First-principles data

According to PBEsol ΔSCF on r2SCAN+rVV10 geometries, a surface Zn atom (bonded to 2 O and F, and to 2 F of the adsorbate; 2.5 Å below the adsorbate-free surface's top heavy atom) beside reacted NF3 (split into NO (with O from the slab, with no bond to the surface) and 3 × F (on Zn)) on fluorinated hexagonal (wurtzite) ZnO(10-10) with a surface F density of 11.9 nm⁻² (areal coverage of 0.75 per square nanometer) (remark: its lab check passed, but had no case like this; the surface is metastable, as it has a lower form; its calibration, in a metal, may not carry over; other products may be lower) has a Zn 2p3/2 binding energy (referenced to the vacuum level of the adsorbate-free surface, calibrated to one measured line) of 1028.33 eV.
At the LAK on r2SCAN geometries level, an O atom (bonded to 1 In, 1 Ga and 2 Zn; 3.70 Å from the defect) at an O vacancy (charge +2; the missing O was bonded to 2 In and 1 Zn; nearest metals In at 2.2 Å, In at 2.3 Å, Zn at 2.5 Å, Zn at 2.9 Å and Ga at 3.5 Å) in amorphous multicomponent oxide with In, Ga and Zn cations in a mole ratio of 2:1:2 (remark: such values missed their lab check; a learned potential made the glass) shows a ¹⁷O QCC (C_Q) of -1.03 MHz.
At the RPBE on rescaled PBEsol geometries level, the (3-1-20) facet of cobalt metal (P6_3/mmc) (miscut from (10-10), no reconstruction, short first interlayer spacing on the terrace, second-lowest-energy step-edge termination (PBEsol), minimum coordination number 5 at Co) (remark: not checked against measurements) shows a specific surface energy of 2.43 J/m2. When Co (Fm-3m) is measured, the mean surface energy is 1.95 J/m² (solid at melting point).
At the r2SCAN+rVV10 with HSE06 band edges level, F on the Se site in antimonselite (diantimony triselenide) (Wyckoff position 4c, 3-fold coordinated by Sb, mean distance 2.87 Å, elemental reservoirs) (remark: not checked against measurements) shows a defect formation energy at mid-gap of -2.34 eV and a q minimizing the formation energy E_f(q) at E_F = E_g/2 above the VBM of 1 e.
At the r2SCAN+rVV10 level, (Mg, Si)-codoped w-AlN with Mg on 16.7% and Si on 16.7% of cation sites (ε = -2% (biaxial), (0001) film, Al32Mg8Si8N48 SQS supercell, collective wurtzite-to-wurtzite inversion via the layered-hexagonal geometry) shows a saddle-point volume per cation site of 18.96 Å3, a c/a ratio in the transition-state geometry of 1.538 and a calculated energy gap (at the transition state) of 3.58 eV.
At the r2SCAN on r2SCAN+rVV10 geometries level, a free-standing (001) slab of monoclinic (P21/c) ZrO2 with 6 cation layers (2×1 cell, bare, 1 La on Zr sites and 1 F on O sites per 54 Å² cell, dopants in the outermost cation layer) (remark: the same calculation in r2SCAN+rVV10 missed its lab check) shows a segregation energy E_seg relative to the centre of the film (negative if favourable) of -1.842 eV per La.
At the LAK on r2SCAN geometries level, an O atom (bonded to 3 Ga at 1.86 to 2.18 Å) in amorphous oxide of In and Ga in the atomic ratio 1:5 (defect-free, melt-quenched sample 3) (remark: such values missed their lab check; a learned potential made the glass) shows a ¹⁷O QCC (C_Q) of 5.44 MHz.
At the HSE06 on r2SCAN geometries level, the recoil ejection of Mo from the surface of monolayer of MoS2 with S replaced by F at 1.4 per nm² (kick along the outward normal to Mo, 5 Mo-S and 1 Mo-F bonds to the surface, 1.58 Å below the highest atom, 1.40 nm² cell at 0 K) (remark: not checked against measurements) shows a vertical dissociation energy for removing a neutral molybdenum atom at fixed geometry of 11.68 eV.
According to RPBE//r2SCAN+rVV10, the reaction CBr4(g) → CBr3* + Br* (dissociative adsorption; CBr3 goes to the As atom and Br to the Ga atom) at two top atoms that face each other across a trough (bare Ga and bare As) on clean (110) face of GaAs (in-plane supercell area 1.35 nm²) (remark: r2SCAN+rVV10 missed its lab check on barriers; a spin crossing wasn't calculated) has a ΔE‡ (from the adsorbed state) of 0.30 eV, a transition-state energy relative to the separated reactants of 0.71 eV, a backward reaction barrier of 1.00 eV and a maximum uphill energy along the reaction pathway, from any state to any later one of 0.71 eV.
According to r2SCAN on HSE06 geometries, a pair made of Ge on the Al site and Si on the Al site in alpha-aluminum(III) oxide (charge -1, spin 1/2, about C3 symmetry, nucleus: Al with 6 O at 1.81 to 1.99 Å, 4.09 Å from the atom with the most spin, mean of 3 alike) (remark: this charge is never the stable one) has a ²⁷Al nuclear quadrupole coupling constant (NQCC) of -4.59 MHz and an atomic spin population (Voronoi partitioning) of 0.001 electrons.
According to ωB97M-V/C-PCM//B3LYP-D4, the aqueous cleavage of the Si-Sb bond of SiF3-SbH2 (a cluster model of antimony-doped silicon) by F⁻ (3 further explicit waters, etchant at 1 mol/L, associative path) (remark: this method missed its lab check) has a relative Gibbs energy of TS4 (hydrogen transfer, 25 °C, separated reactants taken as zero) of -27.6 kJ mol⁻¹ and a ΔG of the product complex vs. separated reactants (25 °C) of -113.1 kJ mol⁻¹.
At the r2SCAN+rVV10 level, the band of the antisymmetric deformation of CH3 bonded to Si (mixed with the antisymmetric deformation of CH3 bonded to N; umbrella of CH3 bonded to N; 7 modes per cell) at the reacting site after the step SiMe3(NMe2) → SiMe3* + NMe2* on Ru(0001) surface with a (2×2) overlayer of O in hcp hollows at 0.25 ML coverage (1.0 nm² per periodic cell) (remark: the product may have lower forms) shows a portion of the band attributable to the stated motion of 79 %.
At the r2SCAN+rVV10 level, the ligand transfer F* + HBr → Br* + HF, which hands Br to a top Sc atom (originally bonded to 5 F) on ScF3(100) at its fivefold site (1.62 nm² cell) shows a Br-Sc distance of the newly formed bond in the product of 2.82 Å.
At the r²SCAN level, an O atom (bonded to 4 In; 2.91 Å from the defect) at an O vacancy holding one H (charge +1; as H on metal; the missing O was bonded to 3 In and 1 Ga; nearest metals In at 2.0 Å, In at 2.4 Å, Ga at 2.5 Å, In at 2.6 Å and In at 2.8 Å) in amorphous oxide of In and Ga in the atomic ratio 3:1 (remark: such values missed their lab check; a learned potential made the glass; includes a lasting rearrangement of the glass) shows a ¹⁷O QCC (C_Q) of 2.88 MHz and a quadrupole asymmetry parameter η of 0.56.
According to r2SCAN+rVV10, (Ca, Hf)-codoped w-GaN with Ca on 8.33% and Hf on 8.33% of cation sites (ε = 0% (biaxial), (0001) film, Ga40Ca4Hf4N48 SQS supercell, collective wurtzite-to-wurtzite inversion via the layered-hexagonal geometry) has a mean anion shift relative to the cation sublattice of 1.238 Å and a Z* of an anion averaged over its travel of -3.00 e.
According to rev-vdW-DF2, RhCl(PF3)2 adsorbed on Cl-precovered Rh(211) with 5.6 Cl atoms per nm² (slab cell with a surface area of 1.78 nm²) (remark: this method missed its lab check on clean surfaces; a bond is so stretched that an adsorbate may be little more than its pieces; an adsorbed state may be short-lived; it may split as it lands) has an adsorption energy ΔE_ads (exothermic negative) of -2.93 eV and a ΔΔE_ads vs. clean surface (positive = weaker binding) of 1.31 eV.
According to optB86b-vdW on r2SCAN geometries, Zr on the Mo site in molybdenum hemicarbide (Pbcn) (rich limits from the elemental reference phases or the onset of spontaneous vacancy formation, neglecting secondary compound phases) (remark: not checked against measurements) has a heat of solution of bulk zirconium at the Mo-rich limit of -0.85 eV and a heat of solution of bulk zirconium at the C-rich limit of -1.13 eV.
At the r2SCAN ΔSCF level, a Ga atom (neighbours O at 1.81, 1.83 and 1.83 Å; H at 1.62 Å; nearest metal Ga at 2.93 Å; 1.62 Å from the defect) at an O vacancy holding one H (charge +1; as H on metal; the missing O was bonded to 3 Ga; nearest metals Ga at 1.6 Å, Ga at 1.9 Å, Ga at 2.3 Å, Ga at 3.2 Å and Ga at 3.6 Å) in amorphous oxide of Ga and Zn in the atomic ratio 5:1 (remark: not checked against measurements; a learned potential made the glass; includes a lasting rearrangement of the glass; without the cell's charged background, about 0.2 eV higher per unit of positive charge) shows a core-electron binding energy shift ΔCEBE of Ga 2p from the Ga mean in the defect-free film of 0.07 eV.
According to PBEsol ΔSCF on r2SCAN+rVV10 geometries, a Si atom (bonded to 2 N and 2 C) of intact adsorbed SiMe2(NMe2)2 on bare Pd(111) surface (areal coverage of 0.95 per square nanometer) (remark: not checked against measurements) has a core-level Si 2p3/2 binding-energy shift (relative to Si bonded to 2 N and 2 C in gaseous SiMe2(NMe2)2, after adding the adsorbate-free surface's work function) of 0.83 eV.
At the GGA-PBEsol level, the band of the Si-O stretch of OH bonded to Si (mixed with the bend of OH bonded to Si; one mode per cell) at the reacting site after the step O-Hf(OMe)3* → O-HfH(OMe)2* + H2C=O (earlier: Hf(OMe)4 monomer binds at O-H and loses OMe as MeOH) on α-cristobalite SiO2(101) surface with 4.9 single silanol groups per nm² (1.6 nm² per periodic cell) (remark: such values missed their lab check in r2SCAN+rVV10; another conformer than in r2SCAN+rVV10; the product may have lower forms) shows a harmonic wavenumber of 917 cm-1.
At the r2SCAN+rVV10 level, a shorted capacitor of polar (Pca21) ZrO2 (001) between W(110) electrodes (8 cation planes thick, bcc W strained to fit the film, abrupt single-domain model, polarization counted from cubic fluorite, with 1/2 O added and 1/2 H added for each outermost cation at its top interface, polarized toward the top interface) (remark: the same calculation in HSE06 missed its lab check) shows a Schottky barrier for electrons Φ_Bn (P away from the contact) of 1.55 eV, a conduction-band offset from the electrode Fermi level (P toward the interface) of 1.32 eV, a hole injection barrier at the electrode from which the polarization points away of 2.88 eV and a depth of the valence-band maximum below the electrode Fermi level (P toward the interface) of 3.10 eV.
At the PBE0-D3(BJ)/SMD//B3LYP-D4 level, the aqueous cleavage of the Si-C bond of Si(OH)2-CH2 in the ring Si(OH)2CH2(SiH2CH2) (a cluster model of SiC or SiCO) by water (model with 3 extra explicit waters, reacting directly in pure water without forming an adduct) (remark: this method missed its lab check; the change with temperature is unreliable) shows a log10 of the Eyring rate constant per bond (s⁻¹) in pure water at 80 °C of -6.3 and a log10 of the Eyring rate constant per bond (s⁻¹) in pure water at 160 °C of -4.5.
According to r²SCAN, Be on Ga's site next to Hf on Ga's site in β-Ga2O3 (C2/m) (charge 0, at a 6-fold site of Ga and a 4-fold site of Ga, C1 symmetry, atom: the defect's Be, with 4 O as neighbours) has an on-site IFC along the stiffest principal axis (rest of the lattice fixed) of 15.6 eV/Å², an on-site IFC (intermediate axis, other atoms fixed) of 10.8 eV/Å² and a smallest eigenvalue of the on-site force-constant matrix with all other atoms held fixed of 8.39 eV/Å².
At the ωB97M-V//ωB97X-D3(BJ) level, the gas-phase dissociation Y(NH2)(OEt)2 → Y(NH2)(OEt) + OEt (remark: not checked against measurements; a structure keeps a stray imaginary mode) shows an energy required to break the bond at T = 0 K of 4.82 eV.